DFT results

Task: estimate the r2SCAN+rVV10 result for CoTaTe2 (space group P2_1/c).
Answer: formation energy from the elements -0.3 eV per atom

Task: estimate the r2SCAN result for BaRhIn2 (space group Cmcm).
Answer: formation energy from the elements -0.6 eV per atom

Task: estimate the r2SCAN result for Li5Pt3B (space group P-62m).
Answer: formation energy from the elements -0.5 eV per atom

Q: What does r2SCAN+rVV10 give for NaPo (space group P4/mmm)?
A: The formation energy from the elements is -0.7 eV per atom.

Q: What does r2SCAN give for scandium carbodiimide (space group P6_3/mcm)?
A: The formation energy from the elements is -0.8 eV per atom.

Q: What does r2SCAN give for Ca3H(BH4)2As (space group C2) (spin-unpolarized)?
A: The formation energy from the elements is -0.6 eV per atom.

Q: What does r2SCAN give for NiGa5 (space group I4/mcm)?
A: The formation energy from the elements is -0.2 eV per atom.

Q: What does PBE give for CaIn2Sn2 (space group Cmmm)?
A: The formation energy from the elements is -0.3 eV per atom.

Q: What does r2SCAN+rVV10 give for Ir6Sn5B2 (space group P-62m)?
A: The formation energy from the elements is -0.3 eV per atom.

Q: What does r2SCAN+rVV10 give for BaBiPo8 (space group R-3m)?
A: The formation energy from the elements is -0.3 eV per atom.

Q: What does r2SCAN give for Lu3ScPb2Te2 (space group P3m1)?
A: The formation energy from the elements is -1.0 eV per atom.

Q: What does r2SCAN give for iron dioxide (space group Ima2)?
A: The formation energy from the elements is -1.1 eV per atom.

Q: What does r2SCAN give for ThRu2Sn2 (space group I4/mmm)?
A: The formation energy from the elements is -0.3 eV per atom.

Task: estimate the r2SCAN+rVV10 result for LiGeBr3 (space group P1).
Answer: formation energy from the elements -1.0 eV per atom

Task: estimate the PBEsol result for Os2Au3GaAl2 (space group P4/mmm).
Answer: formation energy from the elements -0.2 eV per atom

Q: What does r2SCAN give for Li3Pd2ZnSi2 (space group R3m)?
A: The formation energy from the elements is -0.5 eV per atom.